1. ZnFeInO₄ (zinc iron indium oxide) (P4₁22): r2SCAN+U calculated band-gap energy 2.32 eV
2. CaMgCoSnS₄ (P3m1): r2SCAN net magnetization 0.00 μ_B/atom